Simulation summary

When Be incorporated on the Zn sublattice (Be_Zn) in MgZn3Se4 [P-43m, no. 215] (chemically ordered alloy, elemental reservoirs (Δμ_i = 0 for all species)) is calculated with rev-vdW-DF2 with HSE06 band edges (remark: not checked against measurements), the formation energy with Fermi level in mid gap is -0.14 eV and the most stable charge with Fermi level in mid gap is 0.00 e.

When the reaction RhF6* → RhF5* + F* on Si-terminated MnP-type RhSi(011) (axes b < a < c) precovered with 10.1 F per nm² (1.58 nm² cell) is calculated with RPBE//rev-vdW-DF2 (remark: the layer has a lower arrangement that the search missed; the saddle has no imaginary mode on a rigid slab; a structure isn't fully relaxed; the surface itself rearranges; the layer rearranges into a higher form than its reference, and a lower one may exist; may include a further rebuilding of the surface; any barrier to entering the layer is left out), the energy of the transition state relative to the gas-phase reactant is -3.54 eV.

We ran DFT (PBEsol) on the band of the Hf-O stretch of OH bonded to Hf (mixed with the bend of OH bonded to Hf; the higher in wavenumber of 2 such; one mode per cell) at the reacting site before the step Hf-O-H* + HfCl4 → Hf-O-HfCl3* + HCl (earlier: HfCl4 binds at O-H and loses Cl as HCl, then H2O replaces the grafted group's Cl with OH, releasing HCl (three times)) on α-cristobalite SiO2(101) with 4.9 single silanols per nm² (1.6 nm² cell) (remark: not checked against measurements; less sure, as it couples to atoms that were held; rough, from few k-points) and found that its infrared intensity (per cell, summed over both in-plane directions) is 120 km/mol.

We ran r2SCAN + one-dimensional multiphonon theory with HSE06 coupling on a H–As defect pair (H_i–As_Si) in 4H-silicon carbide (at the h site of Si, total magnetic moment 0 μ_B for q = +2 and 1 μ_B for q = +1, metastable configuration for q = +1) (remark: a lower electronic state was found; one charge is never the lowest (negative U); the pair isn't bound at some charges; one vibration describes it poorly; from an extrapolated curve; near or past the s-wave limit, so it only shows fast capture; such values missed their lab check badly, and real capture can be far faster) and found that its direct multiphonon capture cross-section at 300 K (electron capture at charge +2) is 1.1e-13 cm².

When the band of the antisymmetric C-H stretch of CH3 bonded to N (2 modes per cell) at the reacting site after the step SiMe3(NMe2) → SiMe3* + NMe2* on bare Al(111) (1.1 nm² cell) is calculated with rev-vdW-DF2 (remark: such values missed their lab check in r2SCAN+rVV10; the product may have lower forms), the harmonic wavenumber (intensity-weighted mean) is 2948 cm-1.

When a slab model of the tetragonal Hf0.5Zr0.5O2 (101) surface (P42/nmc, free-standing, 6 cation layers) (indexed on a 3.6 × 3.6 × 5.2 Å cell, Hf and Zr in alternate planes, 1×2 cell, bare, doped with 2 La for Hf and 1 O vacancy per 90 Å² cell, dopants in the middle layers) is calculated with r2SCAN+rVV10 (remark: not checked against measurements; the doped film is only metastable), the mean effective coordination number of La is 7.95, the mean bond length of La is 2.425 Å, the mean Bader charge of La is 2.16 e, the shortest distance from La to La is 7.22 Å, the shortest distance from La to O vacancy is 4.13 Å and the mean change in the bond vectors far from the dopants is 0.13 Å.

When an As vacancy near the interface of pseudomorphic In0.5Al0.5As on In0.5Ga0.5As(001) (6.6 Å into the In0.5Ga0.5As from interface 1, at a site bonded to 2 Ga + 2 In, Fermi level at the VBM of In0.5Ga0.5As, against grey As) is calculated with DFT (r2SCAN) (remark: one site in one model; not checked against measurements), the formation energy (charge +3) is 3.30 eV, the formation energy (charge +1) is 2.26 eV, the formation energy (charge 0) is 2.77 eV and the formation energy (charge -2) is 4.10 eV.

When tin atoms randomly occupying tungsten lattice sites in tungsten [Im-3m, no. 229] (3.0 defects per 100 lattice sites) is calculated with DFT (PBEsol), the root-mean-square displacement of the atoms from their lattice sites is 0.03 Å and the largest principal strain against the perfect crystal at equal volume (in any cell, uncertain by up to 2 points) is 0.1 %.

When As in place of Si at the WSi2(110) (tetragonal) / TiN(111) (Ti-terminated) coincidence interface (substitution at the most open Si site, coverage one solute per 0.71 nm², 4 and 9 surface cells matched, relative rotation 0.2°, TiN strained 1.2% and 0.4%) is calculated with DFT (r2SCAN) (remark: not checked against measurements; an idealized interface, with no sites tried inside the TiN), the segregation energy from a substitutional site in bulk WSi2 (negative if bound) is -0.46 eV.

When a Ti–S defect pair (Ti_Hf–S_O) in baddeleyite-type hafnium oxide (global-minimum configuration found for each charge state) is calculated with DFT (r2SCAN) (remark: not checked against measurements), the relaxation volume (charge -1, Fermi level at the valence band top) is 7.1 Å³ and the relaxation volume (charge -1, Fermi level at the conduction band bottom) is 6.2 Å³.

When H loss from Mo(N(CH3)2)4* to give Mo(CH3NCH2)(N(CH3)2)3* and H* on Mo(321) in the presence of 5.4 Al adatoms per nm² (in-plane cell area 1.67 nm²) is calculated with optB88-vdW//rev-vdW-DF2 (remark: the same calculation in rev-vdW-DF2 missed its lab check on clean surfaces' barriers; the clean surface was searched harder than the layer), the energy of the transition state less that on the clean surface, both relative to the gas is 1.26 eV.

When a Ga atom (neighbours O at 1.85, 1.91 and 1.92 Å; nearest metal Zn at 2.86 Å; 1.73 Å from the defect) with the most spin in its sphere at an O vacancy with two H 2.3 and 2.4 Å away (charge +1; as H2; the missing O was bonded to 3 Ga; the metals nearest to the vacant site are Ga at 1.7 Å, Ga at 2.6 Å, Ga at 2.8 Å, Ga at 2.9 Å and Ga at 3.4 Å) in amorphous oxide of Ga and Zn in the atomic ratio 5:1 is calculated with DFT (r2SCAN) (remark: not checked against measurements; a learned potential made the glass; this method's Ga and In couplings were 30 to 70% too small in two measured radicals; the isotropic part lacks core polarization; this form is never the stable one in HSE06), the isotropic ⁶⁹Ga hyperfine coupling is 4039 MHz, the principal ⁶⁹Ga hyperfine value (smallest in size) is 3955 MHz, the principal ⁶⁹Ga hyperfine value (middle in size) is 3956 MHz and the principal ⁶⁹Ga hyperfine value (largest in size) is 4207 MHz.

When an ordered alloy with Be on 1 of 16 Cu sites in Cu [Fm-3m] (neutral Cu15Be cell of symmetry Im-3m, in tension along [110], other stresses relaxed) is calculated with DFT (PBEsol) (remark: not checked against measurements; earlier instabilities weren't tested), the ideal tensile strength (first peak of the true stress) is 4.91 GPa, the engineering tensile strain at the peak stress is 6.2 % and the change in the ideal tensile strength from the pure host's is -13.5 %.

When Al(N(CH3)2)3 adsorbed on Al-terminated D023-ZrAl3(110) is calculated with optB88-vdW//rev-vdW-DF2 (remark: the same calculation in rev-vdW-DF2 missed its lab check on binding energies), the harmonic free energy of adsorption at 10 Pa (200 °C) is -1.36 eV, the harmonic free energy of adsorption at 10 Pa (300 °C) is -1.04 eV and the harmonic free energy of adsorption at 10 Pa (400 °C) is -0.73 eV.

When an ordered monolayer of the sulfonic acid C4H10O3S (R-SO3H → RSO3* + ½ H2, R = butyl) on (111) face of bare nickel is calculated with r2SCAN+rVV10 on rev-vdW-DF2 geometries (remark: this kind of calculation missed its lab check), the packing density with the lowest energy per molecule (out of 3.21, 3.85 and 4.81) is 3.21 molecules/nm².

When an O atom (bonded to 2 In and 1 Ga at 1.83 to 2.11 Å) in amorphous oxide of In and Ga in the atomic ratio 1:1 (defect-free quenched configuration #8) is calculated with HSE06 on r2SCAN geometries (remark: such values missed their lab check; a learned potential made the glass), the quadrupole coupling C_Q of ¹⁷O is 5.75 MHz.

We ran HSE06 (partly with r2SCAN force constants) + T-matrix and Boltzmann transport on As incorporated on the O sublattice (As_O) in m-zirconia (O site with CN = 3, charge q = +5, As off-site after optimization, akin to a close interstitial–vacancy pair, carrier scattering excluded, defect conc. 1E20/cm³) (remark: the same calculation in r2SCAN missed its lab check on dopants that give free carriers; the defect's scattering is probably a little low; the host's anharmonic force constants fit less well than usual) and found that its mean phonon-defect scattering rate from the force-constant change alone (1.5 THz) is 14 ns⁻¹, its mean phonon-defect scattering rate from the force-constant change alone (2 THz) is 78 ns⁻¹, its mean phonon-defect scattering rate from the force-constant change alone (3 THz) is 190 ns⁻¹, its mean phonon-defect scattering rate from the force-constant change alone (4 THz) is 240 ns⁻¹, its mean phonon-defect scattering rate from the force-constant change alone (6 THz) is 290 ns⁻¹ and its mean phonon-defect scattering rate from the force-constant change alone (8 THz) is 290 ns⁻¹.

We ran r2SCAN+rVV10 on yttrium and phosphorus co-doped HfO2, monoclinic P21/c polymorph, 6.25% and 6.25% of cation sites respectively (cell and ions relaxed to zero stress, single Hf28Y2P2O64 SQS cell) (remark: not checked against measurements) and found that its calculated band gap (counting any defect levels) is 4.39 eV.

When IrO(CH2CHCHCH2) adsorbed on the Ir(100) surface is calculated with RPBE//rev-vdW-DF2 (remark: the same calculation in rev-vdW-DF2 missed its lab check; some starts fell apart, so it may be short-lived), the formation energy (against Ir(s), CH4(g), H2O(g) and H2(g)) is 4.89 eV.

When a rutile TiO2 supercell (16 formula units) with 1 P substituting for Ti and 1 N for O (lowest-energy configuration in the search, zero-stress geometry, symmetry Cm, a ≤ b along the parent rutile axes) is calculated with DFT (PBEsol) (remark: not checked against measurements; the rutile cell is partly reconstructed; the rutile cell can't hold a distortion that may lower it; undoped rutile TiO2 comes out much too soft; includes local shifts around the defects), the mean polar displacement of Ti along a is 0.005 Å, the mean polar displacement of Ti along b is 0.042 Å and the mean polar displacement of Ti along c is 0.000 Å.

We ran transition-state theory with Eckart tunneling on ωB97M-V//ωB97X-D3(BJ) on the gas-phase ligand-exchange reaction Hf(N(CH3)2)4 + BCl3 → Hf(N(CH3)2)3Cl + BCl2N(CH3)2 (remark: not checked against measurements; in ωB97M-V at 300 °C it's limited by collisions, so only an upper bound; overstated, as the saddle lies below the reactants) and found that its log10 of the reaction probability per collision (100 °C, high-pressure limit) is 0.0, its log10 of the reaction probability per collision (200 °C, high-pressure limit) is 0.0, its log10 of the reaction probability per collision (300 °C, high-pressure limit) is 0.0 and its log10 of the reaction probability per collision (400 °C, high-pressure limit) is 0.0.

We ran rev-vdW-DF2 on the reaction TiCl4* + SiI3* → TiCl3* + SiClI3* on Si-terminated C49-TiSi2(021) (axes a < c < b) (remark: this method puts whole depositions too far uphill; the surface itself rearranges; an adsorbate has partly split) and found that its reaction energy (each species adsorbed separately) is 0.32 eV.

We ran HSE06 on r2SCAN geometries on an O atom (bonded to 3 Ga; 3.97 Å from the defect) at an O vacancy (charge 0; the missing O was bonded to 2 Ga and 2 Zn; nearest metals Zn at 1.6 Å, Zn at 1.6 Å, Ga at 1.9 Å, Ga at 2.5 Å and Ga at 3.5 Å) in amorphous oxide of Ga and Zn in the atomic ratio 2:1 (remark: such values missed their lab check; a learned potential made the glass) and found that its quadrupole coupling C_Q of ¹⁷O is 5.44 MHz.

When the reaction N-H* + B(OiPr)3 → N-B(OiPr)2* + iPrOH (first ligand exchange) on β-Si3N4(0001) with respective NH2 and NH surface densities of 6.0 and 6.0 nm⁻² (in-plane supercell area of 1.50 nm²) is calculated with RPBE//r2SCAN+rVV10 (remark: not checked against measurements), the adsorption energy before reaction (negative if bound) is 0.48 eV, the reaction energy (from the separated reactants to the separated products) is 0.62 eV, the reaction energy (from the separated reactants to the adsorbed products, before desorption) is 0.97 eV and the desorption energy of the gaseous product is -0.35 eV.